Crystal  Space group  Case  Theory  Quadrupole coupling eQVzz/h of ⁶⁹Ga [MHz]  Net spin on the atom (in its Voronoi cell) [electrons]
wurtzite gallium nitride  P6₃mc  Os at the Ga position, charge +2, spin 1/2, about Cs symmetry, nucleus: Ga with 4 N at 1.93 to 2.03 Å, 3.27 Å from the atom with the most spin, mean of 2 alike  DD-PBE0 on HSE06 geometries  24.7  0.007